Calculations on GeSi2O6 (Pnma) with HSE06 yield a computed direct band gap of 6.03 eV.

With HSE06, we obtain for LaHfTaO6 (P2_12_12_1) a computed direct band gap of 5.66 eV, a D_calc of 8.21 g/cm3 and a ΔE vs. competing phases of 2 meV/atom.

With HSEsol, we obtain for Cd15Zn16InPTe31 (Cm) a ΔHf of -0.5 eV/atom.

With r2SCAN, we obtain for Be5TiN4 (Pnnm) a ΔHf of -1.2 eV/atom.

Calculations on CsSc3HfS6 (P2_1/m) with r2SCAN yield a total magnetic moment per atom of 0.0 Bohr magnetons per atom.

With RPBE, we obtain for Ta7Ni18Pd3(001) surface (P2_1/m) an Ead of C using RPBE of 3.45 eV, an Ead of O using RPBE of -0.52 eV and a RPBE adsorption energy difference E_ads(C) − E_ads(O) of 3.97 eV.

Calculations on gadolinium molybdate (P2_13) with HSE06 yield a computed direct band gap of 5.62 eV.

With r²SCAN+rVV10, we obtain for Tb3AlBr3 (Pm-3m) a bulk modulus K of 55 GPa.